{"compound": "Si(100)-(2×1), with one Cl on each dimer atom", "system": "C atom (in C11H13Hf; bonded to H, 2 C and Hf; one of 10 alike) of reacted HfCp2Me2 (split into C11H13ClHf (with Cl from the slab, with no bond to the surface) and CH3 (on Si)), coverage 0.85 per nm²", "method": "r2SCAN ΔSCF on r2SCAN+rVV10 geometries", "remark": "its lab check passed, but had no case like this; other products may be lower", "core-level C 1s binding energy (from the vacuum level of the adsorbate-free surface, calibrated to one measured line) [eV]": 289.73}
{"compound": "bare CoSi2(111), ending in a Si-Co-Si trilayer", "system": "C atom (in C2F3O; bonded to 3 F and C) of reacted CF3COOH (split into OH (on Co and Si) and C2F3O (on Co and Si)), coverage 0.91 per nm²", "method": "r2SCAN ΔSCF on r2SCAN+rVV10 geometries", "remark": "its lab check passed, but had no case like this; other products may be lower", "core-level C 1s binding energy (from the Fermi level, calibrated to one measured line) [eV]": 291.26}
{"compound": "bare monoclinic HfO2(-111)", "system": "C atom (bonded to O and Mo, and to O of the surface) of intact adsorbed Mo(CO)6, coverage 0.76 per nm²", "method": "r2SCAN ΔSCF on r2SCAN+rVV10 geometries", "remark": "its lab check passed, but had no case like this; less sure, as electrons probably drifted into a level that the hole pulls down", "core-level C 1s binding energy (from the vacuum level of the adsorbate-free surface, calibrated to one measured line) [eV]": 292.08}
{"compound": "pristine RuAl(110)", "system": "C atom (bonded to 2 H, C and Ga) of intact adsorbed GaEt3, areal coverage of 1.00 per square nanometer", "method": "PBEsol ΔSCF on r2SCAN+rVV10 geometries", "remark": "its lab check passed, but had no case like this; partly dissociated, with a bond stretched by over 18%; at best metastable, as a reacted form is lower", "core-level C 1s binding energy (from the Fermi level, calibrated to one measured line) [eV]": 283.82}
{"compound": "gaseous tris(acetylacetonato)iridium (Ir(acac)3)", "system": "C atom (bonded to 3 H and C; one of 6 alike), molecule in vacuo", "method": "RPBE ΔSCF on r2SCAN+rVV10 geometries", "remark": "its lab check passed, but lacked some of these elements", "core-level C 1s binding energy (from the vacuum level, calibrated to one measured line) [eV]": 290.27, "core-level C 1s binding-energy shift (relative to C bonded to 4 H in gaseous CH4) [eV]": -0.57}
{"compound": "dehydrated amorphous SiO₂ surface exposing strained silicon atoms and bearing 1.4 free OH groups per square nanometer", "system": "C atom (bonded to 3 C) of intact adsorbed benzaldehyde, areal coverage of 0.69 per square nanometer", "method": "r2SCAN ΔSCF on r2SCAN+rVV10 geometries", "remark": "its lab check passed, but had no case like this; one small patch, and a learned potential made the glass; the surface is metastable, as it has a lower form; at best metastable, as a reacted form is lower", "core-level C 1s binding energy (from the vacuum level of the adsorbate-free surface, calibrated to one measured line) [eV]": 291.61}
{"compound": "Ru(0001)-(2×2) with 0.25 ML of O in hcp sites", "system": "C atom (bonded to 3 H and N; C-N 1.42 Å; one of 2 alike) of intact adsorbed HfCp(NMe2)3, areal coverage of 0.99 per square nanometer", "method": "RPBE ΔSCF on r2SCAN+rVV10 geometries", "remark": "its lab check passed, but had no case like this", "core-level C 1s binding energy (from the Fermi level, calibrated to one measured line) [eV]": 285.00}
{"compound": "gaseous tetrakis(diethylamido)titanium (Ti(NEt2)4)", "system": "C atom (bonded to 2 H, N and C; one of 8 alike), molecule in vacuo", "method": "r2SCAN ΔSCF on r2SCAN+rVV10 geometries", "core-level C 1s binding energy (from the vacuum level, calibrated to one measured line) [eV]": 290.64, "core-level C 1s binding-energy shift (relative to C bonded to 4 H in gaseous CH4) [eV]": -0.20, "initial-state part of the C 1s shift (relative to C bonded to 4 H in gaseous CH4) [eV]": 1.04, "final-state (screening) part of the C 1s shift (relative to C bonded to 4 H in gaseous CH4) [eV]": -1.24}
{"compound": "gaseous ethanol (EtOH)", "system": "C atom (bonded to 2 H, O and C), molecule in vacuo", "method": "RPBE ΔSCF on r2SCAN+rVV10 geometries", "core-level C 1s binding energy (from the vacuum level, calibrated to one measured line) [eV]": 292.26, "core-level C 1s binding-energy shift (relative to C bonded to 4 H in gaseous CH4) [eV]": 1.42}
{"compound": "adsorbate-free Ir (111) facet", "system": "C atom (in C4MoO4; bonded to O and Mo, and to Ir of the surface) of reacted Mo(CO)6 (split into C4MoO4 (on Ir) and 2 × CO (on Ir)), areal coverage of 0.98 per square nanometer", "method": "r2SCAN ΔSCF on r2SCAN+rVV10 geometries", "remark": "its lab check passed, but had no case like this; other products may be lower", "core-level C 1s binding energy (from the Fermi level, calibrated to one measured line) [eV]": 285.38}
{"compound": "H/Si₀.₅Ge₀.₅(100)-(2×1) with two H per dimer, one on each atom", "system": "C atom (in C2H5; bonded to 2 H and C, and to Si of the surface) of reacted ZnEt2 (split into C2H5Zn (on Ge) and C2H5 (on Si)), areal coverage of 0.82 per square nanometer", "method": "HSE06 ΔSCF on r2SCAN+rVV10 geometries", "remark": "its lab check passed, but had no case like this; one random arrangement of the alloy; other products may be lower", "core-level C 1s binding energy (from the vacuum level of the adsorbate-free surface, calibrated to one measured line) [eV]": 289.03}
{"compound": "bare TiN(100)", "system": "C atom (bonded to 3 H and C) of intact adsorbed HexSH, coverage 0.86 per nm²", "method": "r2SCAN ΔSCF on r2SCAN+rVV10 geometries", "remark": "its lab check passed, but had no case like this; the hole is probably overscreened in this small cell", "core-level C 1s binding energy (from the Fermi level, calibrated to one measured line) [eV]": 286.21}
{"compound": "bare α-Al₂O₃ (0001) substrate", "system": "C atom (bonded to 3 F and C; one of 2 alike) of intact adsorbed hexafluoroacetylacetone (enol), areal coverage of 0.73 per square nanometer", "method": "HSE06 ΔSCF on r2SCAN+rVV10 geometries", "remark": "its lab check passed, but had no case like this; at best metastable, as a reacted form is lower; a bond of the surface opens; less sure, as electrons probably drifted into a level that the hole pulls down", "core-level C 1s binding energy (from the vacuum level of the adsorbate-free surface, calibrated to one measured line) [eV]": 298.31}
{"compound": "gaseous chlorodimethylaluminium (AlMe2Cl)", "system": "C atom (bonded to 3 H and Al; one of 2 alike), molecule in vacuo", "method": "HSE06 ΔSCF on r2SCAN+rVV10 geometries", "remark": "its lab check passed, but lacked some of these elements", "core-level C 1s binding energy (from the vacuum level, calibrated to one measured line) [eV]": 289.94, "core-level C 1s binding-energy shift (relative to C bonded to 4 H in gaseous CH4) [eV]": -0.90}
{"compound": "adsorbate-free W (110) facet", "system": "C atom (in CH3; bonded to 3 H, and to 3 W of the surface) of the adsorbed product of the step AlMe3 → AlMe2* + Me*, areal coverage of 0.88 per square nanometer", "method": "r2SCAN ΔSCF on r2SCAN+rVV10 geometries", "remark": "its lab check passed, but had no case like this; the product may have lower forms", "core-level C 1s binding energy (from the Fermi level, calibrated to one measured line) [eV]": 284.51}
{"compound": "OH-terminated amorphous InGaZnO₄ (6.9 OH nm⁻²)", "system": "C atom (bonded to H and 2 C; one of 4 alike) of intact adsorbed InCp, areal coverage of 0.86 per square nanometer", "method": "PBEsol ΔSCF on r2SCAN+rVV10 geometries", "remark": "its lab check passed, but had no case like this; one small patch, and a learned potential made the glass; the surface is metastable, as it has a lower form; partly dissociated, with a bond stretched by over 18%", "core-level C 1s binding energy (from the vacuum level of the adsorbate-free surface, calibrated to one measured line) [eV]": 288.54}
{"compound": "gaseous tetraethoxotitanium (Ti(OEt)4)", "system": "C atom (bonded to 2 H, O and C; one of 4 alike), isolated molecule", "method": "PBEsol ΔSCF on r2SCAN+rVV10 geometries", "core-level C 1s binding energy (from the vacuum level, calibrated to one measured line) [eV]": 291.82, "core-level C 1s binding-energy shift (relative to C bonded to 4 H in gaseous CH4) [eV]": 0.98}
{"compound": "gaseous 1,3-cyclohexadiene (chd)", "system": "C atom (bonded to H and 2 C; C-C 1.34 to 1.50 Å; one of 2 alike), molecule in vacuo", "method": "PBEsol ΔSCF on r2SCAN+rVV10 geometries", "core-level C 1s binding energy (from the vacuum level, calibrated to one measured line) [eV]": 290.07, "core-level C 1s binding-energy shift (relative to C bonded to 4 H in gaseous CH4) [eV]": -0.77}
{"compound": "adsorbate-free Cu (111) facet", "system": "C atom (bonded to 2 H, and to 3 Cu of the surface) of intact adsorbed CH2, areal coverage of 1.14 per square nanometer", "method": "r2SCAN ΔSCF on r2SCAN+rVV10 geometries", "core-level C 1s binding energy (from the Fermi level, calibrated to one measured line) [eV]": 282.57}
{"compound": "bare Ge(100) slab with p(2×2) dimer buckling", "system": "C atom (bonded to 3 H and N; one of 2 alike) of intact adsorbed SiMe3(NMe2), areal coverage of 0.78 per square nanometer", "method": "HSE06 ΔSCF on r2SCAN+rVV10 geometries", "remark": "its lab check passed, but had no case like this", "core-level C 1s binding energy (from the vacuum level of the adsorbate-free surface, calibrated to one measured line) [eV]": 290.67}
{"compound": "hydroxylated (111)-oriented slab of bixbyite Y₂O₃ with 3.1 bridged OH groups per nm²", "system": "C atom (in C2H5S; bonded to 3 H and C) of the adsorbed product of the step OH* + EtSH → SEt* + H2O, areal coverage of 0.52 per square nanometer", "method": "HSE06 ΔSCF on r2SCAN+rVV10 geometries", "remark": "its lab check passed, but had no case like this; the product may have lower forms", "core-level C 1s binding energy (from the vacuum level of the adsorbate-free surface, calibrated to one measured line) [eV]": 289.42}
{"compound": "gaseous tetraethoxozirconium (Zr(OEt)4)", "system": "C atom (bonded to 3 H and C; one of 4 alike), molecule in vacuo", "method": "RPBE ΔSCF on r2SCAN+rVV10 geometries", "remark": "its lab check passed, but lacked some of these elements", "core-level C 1s binding energy (from the vacuum level, calibrated to one measured line) [eV]": 290.27, "core-level C 1s binding-energy shift (relative to C bonded to 4 H in gaseous CH4) [eV]": -0.57}
{"compound": "hydroxylated monoclinic ZrO₂ (1̄11) facet with 4.5 μ-OH groups per nm²", "system": "C atom (bonded to H and 2 C) of intact adsorbed acetylacetone (enol), areal coverage of 0.75 per square nanometer", "method": "r2SCAN ΔSCF on r2SCAN+rVV10 geometries", "remark": "its lab check passed, but had no case like this; at best metastable, as a reacted form is lower; a bond of the surface opens", "core-level C 1s binding energy (from the vacuum level of the adsorbate-free surface, calibrated to one measured line) [eV]": 289.20}
{"compound": "gaseous dimethylsilane (SiH2Me2)", "system": "C atom (bonded to 3 H and Si; one of 2 alike), molecule in vacuo", "method": "HSE06 ΔSCF on r2SCAN+rVV10 geometries", "core-level C 1s binding energy (from the vacuum level, calibrated to one measured line) [eV]": 290.16, "core-level C 1s binding-energy shift (relative to C bonded to 4 H in gaseous CH4) [eV]": -0.68}